Calculations on C substituting for N (site 2 of 8) in Hf2ZrTi5N8 [R3m] (4.17% C) with DFT-PBEsol yield a DOS within ~0.4 eV of EF of 0.368 states/eV per atom. With r2SCAN+SOC, we obtain for neutral interstitial Ti (Ti(i)) in Ga3Ti10As3 [P-62m, hexagonal] (48-atom cell) a DOS within ~0.4 eV of EF of 0.705 states/eV per atom. Calculations on K substituting for Ba in BaCaPtAl [R3m] (1 in 7) with DFT-r2SCAN yield a DOS within ~0.4 eV of EF of 0.816 states/eV per atom. Calculations on tetragonal Cu3AsS4 with r2SCAN+rVV10 yield a DOS within ~0.4 eV of EF of 0.167 states/eV per atom. Calculations on the neutral S vacancy (V(S)) (next to 3 Mg and 3 Y) in Y2MgS3 [P-3m1, trigonal] (24-atom cell) with DFT (LDA) yield a DOS within ~0.4 eV of EF of 0.283 states/eV per atom. With DFT-r2SCAN, we obtain for Ga3Al2N3SbAs [Cm] (remark: doubtful) a DOS within ~0.4 eV of EF of 0.093 states/eV per atom. With r2SCAN+rVV10+SOC, we obtain for the neutral La vacancy (V(La)) (site 3 of 5) in AlYLa14 [P4/mmm, tetragonal] (32-atom cell) a DOS within ~0.4 eV of EF of 1.439 states/eV per atom. Calculations on the neutral Pt vacancy (V(Pt)) (6-fold site) in PdPt8CaSr2 [C2/m, monoclinic] (36-atom cell) with DFT-HSE06 yield a DOS within ~0.4 eV of EF of 0.458 states/eV per atom.